K2LiInSb2 (Ibam)
functional: r2SCAN+rVV10
formation energy from the elements: -0.64 eV/atom

ordered CsI₀.₅Br₀.₅ (No. 123)
functional: HSE
formation energy from the elements: -1.78 eV/atom

HgI₂ (No. 166)
functional: r2SCAN+D4
formation energy from the elements: -0.20 eV/atom
lab value: HgI2 (red α, tetragonal, P42/nmc): formation enthalpy -105.4 kJ/mol

Li₃TeS₃Cl (No. 160)
functional: r2SCAN+rVV10
formation energy from the elements: -1.10 eV/atom

SiC (No. 36)
functional: GGA-PBE
formation energy from the elements: -0.16 eV/atom
lab value: SiC (cubic, beta, F-43m): formation enthalpy -65.3 kJ/mol (298.15 K)

CsRb4F5 (C2/m)
functional: r2SCAN+rVV10
formation energy from the elements: -2.91 eV/atom

Ti3Ta6C7Br2 (P3m1)
functional: r²SCAN
formation energy from the elements: -0.89 eV/atom

MnF₄ (No. 64)
functional: r2SCAN+U
formation energy from the elements: -2.38 eV/atom
lab value: MnF4 (phase not stated): formation enthalpy -1108 kJ/mol (298 K)

Rb2SnAs2 (Ibam)
functional: HSE
formation energy from the elements: -0.47 eV/atom

SrLu₂O₄ (No. 227)
functional: r2SCAN+U
formation energy from the elements: -3.68 eV/atom

Be2MnO3 (Cc)
functional: r2SCAN+U
formation energy from the elements: -2.61 eV/atom

TlCoMn₃O₈ (No. 164)
functional: r2SCAN+rVV10
formation energy from the elements: -1.79 eV/atom

CsFeGeO4 (Cc)
functional: r²SCAN
formation energy from the elements: -1.85 eV/atom

B₂O₃ (No. 63)
functional: r²SCAN
formation energy from the elements: -2.51 eV/atom
lab value: B2O3 (phase not stated): formation enthalpy -1273 kJ/mol (298 K)

2H-WSeS
functional: r2SCANh
formation energy from the elements: -0.76 eV/atom

K2CrO3 (Cmcm)
functional: r²SCAN
formation energy from the elements: -2.02 eV/atom